Simulation summary

SiC in P-6m2, +1% uniaxial strain along [1-100] | r2SCAN+rVV10 | electron effective mass m* 0.41 m0; vs measured: unstrained SiC (α, P63mc): electron mass = 0.6 m_e (averaged effective mass)
W<sub>4</sub>S<sub>5</sub>Se<sub>3</sub> in P3m1, -2% biaxial strain in the (0001) plane | DFT-LDA | electron effective mass m* 0.52 m0
lithium bismuth oxide LiBiO<sub>2</sub> in P4mm | vdW-DF2 | electron effective mass m* 0.70 m0
SiCN<sub>2</sub>H<sub>5</sub>BrCl<sub>2</sub> in Pmm2, at 1.5 GPa | DFT-LDA | electron effective mass m* 0.26 m0
Zn<sub>3</sub>SeTe<sub>2</sub> in I-4m2 | GGA-PBEsol | electron effective mass m* 0.08 m0
Sn<sub>2</sub>Ge<sub>2</sub>SSe<sub>3</sub> in Pm | PW91 | electron effective mass m* 0.23 m0
strontium indium phosphide SrIn<sub>2</sub>P<sub>2</sub> in P6<sub>3</sub>/mmc, +1.5% uniaxial strain along [0001] | GGA-PBE | electron effective mass m* 0.07 m0
indium gallium sulfide InGaS<sub>2</sub> in P-3m1 | PBEsol+D3 | electron effective mass m* 0.16 m0
magnesium zinc oxide MgZnO<sub>2</sub> in Pmn2<sub>1</sub> | GGA-PBE | electron effective mass m* 0.28 m0
W2Mo2S3Se5 in Pm, -2.4% biaxial strain in the (001) plane | GFN1-xTB (tight binding) | electron effective mass m* 0.65 m0
potassium yttrium sulfide KYS<sub>2</sub> in R-3m | GGA-PBEsol | electron effective mass m* 0.54 m0
barium zirconium titanium oxide Ba<sub>3</sub>ZrTi<sub>2</sub>O<sub>9</sub> in P4mm | RPBE | electron effective mass m* 0.67 m0
indium gallium aluminum oxide InGa<sub>2</sub>AlO<sub>6</sub> in R3, +3% uniaxial strain along [0001], other dimensions held | r²SCAN | electron effective mass m* 0.26 m0
wurtzite AlN, at 6 GPa | r2SCAN+D4 | electron effective mass m* 0.32 m0
beta-Si3N4 in P63/m, +1.5% biaxial strain in the (0001) plane | GFN1-xTB (tight binding) | electron effective mass m* 1.23 m0; vs measured: Si3N4 (amorphous): electron mass = 0.5 m_e (film, approximate value)
SnGe<sub>3</sub>TeSe<sub>3</sub> in Pm, +0.8% biaxial strain in the (001) plane | rVV10 (remark: doubtful) | electron effective mass m* 0.39 m0